## YNiGe (Pnma, orthorhombic)
DFT (r2SCAN) results
density: 6.92 g cm⁻³
energy relative to competing phases: -35 meV atom⁻¹
cohesive energy (E_coh): 5.05 eV atom⁻¹
Fermi-level density of states: 0.54 per eV per atom

## Fr3Mn2F9 (C2, monoclinic)
r2SCAN+U+rVV10 results
density: 6.12 g cm⁻³
energy relative to competing phases: 39 meV atom⁻¹

## Gd2Pd2Cd (P4/mbm, tetragonal)
DFT (r2SCAN) results
density: 9.49 g cm⁻³
cohesive energy (E_coh): 4.23 eV atom⁻¹
Fermi-level density of states: 0.62 per eV per atom

## Nb2BC (P-3m1, trigonal)
DFT (r2SCAN) results
density: 7.44 g cm⁻³
energy relative to competing phases: 137 meV atom⁻¹
cohesive energy (E_coh): 7.29 eV atom⁻¹
Fermi-level density of states: 0.37 per eV per atom

## CuAu3I4 (C2/m, monoclinic)
r2SCAN+D4 results
density: 7.55 g cm⁻³
energy relative to competing phases: 39 meV atom⁻¹

## Rb2Be5F12 (C222, orthorhombic)
r2SCAN+rVV10 results
density: 2.67 g cm⁻³
energy relative to competing phases: 79 meV atom⁻¹
cohesive energy (E_coh): 5.06 eV atom⁻¹

## FeB-type TiSi (Pnma, orthorhombic)
DFT (PBE) results
density: 4.23 g cm⁻³
energy relative to competing phases: -36 meV atom⁻¹
cohesive energy (E_coh): 5.69 eV atom⁻¹
Fermi-level density of states: 0.27 per eV per atom
experimental value: density = 4.32 g/cm³ (X-ray)

## CsNbO3 (C2/m)
DFT (r2SCAN) results
density: 5.11 g cm⁻³
energy relative to competing phases: 29 meV atom⁻¹
cohesive energy (E_coh): 5.83 eV atom⁻¹

## double perovskite Ca2ScNbO6
DFT (r2SCAN) results
density: 4.28 g cm⁻³
energy relative to competing phases: -25 meV atom⁻¹
cohesive energy (E_coh): 6.59 eV atom⁻¹

## CdSiAsP (I2_12_12_1, orthorhombic)
DFT (r2SCAN) results
density: 4.54 g cm⁻³
energy relative to competing phases: 6 meV atom⁻¹
cohesive energy (E_coh): 3.24 eV atom⁻¹

## Th2Ir5B4 (Fmmm, orthorhombic)
DFT (r2SCAN) results
density: 15.46 g cm⁻³
energy relative to competing phases: 23 meV atom⁻¹
cohesive energy (E_coh): 7.33 eV atom⁻¹
Fermi-level density of states: 0.26 per eV per atom

## alpha-SrTa2O6
r2SCAN+rVV10 results
density: 7.72 g cm⁻³
energy relative to competing phases: -32 meV atom⁻¹
cohesive energy (E_coh): 7.31 eV atom⁻¹